First-principles data

monoclinic Ge2O5Pb (C2/c, No. 15) by r2SCAN -> hole effective mass in the heaviest direction 5.40 m_e, splitting between the top two valence bands at the VBM 1.07 eV, smallest vertical gap to the next band up among states near the conduction band edge 1.28 eV, smallest separation ΔE_min to the next band for near-edge hole states 0.89 eV
tetragonal Al2CaS4 (I-4, No. 82), compare: structure by LDA against the same structure -> LDA energy relative to the lower-energy structure reported for its trial 59 meV per atom